Calculations on HfS2Se2Sn in No. 156 with r2SCAN+rVV10 (remark: without LO-TO splitting) yield a highest-frequency Γ mode without LO–TO splitting of 335 cm-1.